First-principles data

NiSi2 in Fm-3m, Ca incorporated on the Si sublattice (CaSi), Δμ_i ≤ 0 and vacancy E_f ≥ 0 as the only bounds on the rich limits, no limits from other compounds | PBEsol on r2SCAN geometries (remark: not checked against measurements) | solution energy (Ni-rich, Ca from bulk Ca): 0.64 eV | solution energy (Si-rich, Ca from bulk Ca): 1.32 eV
N dangling bond (backed by three Si) near the interface of Si3N4 on Si(111), 5.2 Å into the amorphous Si3N4 from interface 1, total charge 0, reaction: N-H → bare N + H on a nearby anion | RPBE (remark: one path at one site in one model; not checked against measurements) | forward barrier: 0.76 eV | reverse barrier: 0.42 eV | reaction energy (final less initial state): 0.34 eV
Mo(C6H6)2 at Si-terminated MoSi2(112) (tetragonal polymorph) precovered by 4.8 CH3 per nm², surface cell area 1.65 nm² | RPBE//rev-vdW-DF2 (remark: the same calculation in rev-vdW-DF2 missed its lab check on clean surfaces) | adsorption energy (negative if bound): 0.15 eV | change in adsorption energy from the clean surface (positive if weaker): -0.03 eV
N(CH3)2(ads) → CH3NCH2(ads) + H(ads) on NbSi2(10-12) (Si termination, Si precoverage 13.7 nm⁻²), surface cell area 1.53 nm² | r2SCAN+rVV10//rev-vdW-DF2 (remark: not checked against measurements; the surface itself rearranges; the layer rearranges into a higher form than its reference, and a lower one may exist; the layer rearranges into a lower form than its reference; the layer has a lower arrangement that the search missed) | reaction energy (each species adsorbed separately): -0.12 eV
pristine Si(100) in the p(2×2) buckled-dimer reconstruction after an uptake of 6.8 HCl nm⁻², recoil ejection of Cl from the surface, outermost Cl atom with 1 Cl-Si bond to the surface, 4.811 eV recoil along the outward surface normal, 1.18 nm² cell, 0 K, single trajectory | r2SCAN molecular dynamics | angle of its flight from the normal (as the Cl3Si comes clear): 40 degrees | kinetic energy of its lateral motion (as the Cl3Si comes clear): 0.08 eV | kinetic energy of its rotation and vibration (as the Cl3Si comes clear): 0.75 eV | kinetic energy of the slab (as the Cl3Si comes clear): 0.33 eV | largest displacement in the slab (as the Cl3Si comes clear): 0.47 Å
adsorbate-free, TiO2-terminated (001) slab of tetragonal SrTiO3, etch step *OH + *OH → *O + H2O(g) (H2O forming from OH and a neighbouring OH; once the site has reacted with 2 HCl), 1.21 nm² surface cell | ωB97M-V//r2SCAN+rVV10 (remark: not checked against measurements; a better way to the gas may need less) | desorption energy of the gaseous product: 1.36 eV
a-Si2N2O slab carrying 1.7 NH2, 3.4 OH and 3.4 NH per nm² of surface, etch step (*N)(*O)2SiF + HCl(g) → (*N)(*O)SiClF + *OH (HCl breaking the Si-O back bond), Si centre, starting bond lengths Si–F 1.59 Å, Si–O 1.62 Å, Si–O 1.62 Å, Si–N 1.70 Å, 1.62 Å bond cleaved, surface area per cell 1.18 nm² | r2SCAN+rVV10 (remark: this method missed its lab check on barriers; its edge-sharing tetrahedra may be unusually reactive; one patch of a glass that a learned potential made; one site of one small amorphous model; the surface is metastable, as it has a lower form) | transition-state energy (relative to the separated reactants): 0.57 eV | reverse barrier: 0.43 eV
elementary step RuOF4* → RuF4* + O* on F-covered Ru(0001) with 11.8 preadsorbed F atoms per nm², surface cell area 1.02 nm² | r2SCAN+rVV10//rev-vdW-DF2 (remark: the same calculation in rev-vdW-DF2 missed its lab check on clean surfaces' barriers) | activation barrier from the adsorbed reactant: 0.45 eV | energy of the transition state relative to the gas-phase reactant: 0.10 eV